Q: What does GGA-PBEsol give for Al substituting for Cu at the asymmetric 37° grain boundary (-4 -3 5)/(-1 0 1) in θ-CuAl2 (lowest arrangement found, 6.94 antisite atoms per nm²) (remark: not checked against measurements; a lower structure may exist)?
A: The per-antisite average segregation energy relative to a bulk CuAl2 substitutional site (negative values favour segregation) is -0.31 eV.

Task: estimate the LAK + Landauer transport result for the W2N (fcc metal with ordered N in half of its octahedral holes)(001) / fcc Rh(111) junction (stacking from bottom to top, 5:15 coincidence cell, strain ≤ 1.5%, close-packed rows rotated by 4° from one crystal to the next) (remark: the same calculation in r2SCAN missed its lab check on sharp joins of pure metals; an idealized interface; may not be converged).
Answer: resistance-area product 2.29 fΩ m², mean probability of reflection for electrons arriving from the underlying W2N 56.0 %, electron reflection coefficient R (mean), top Rh side incidence 86.2 % and Landauer conductance per unit area 0.3102 ×10¹⁵ S/m²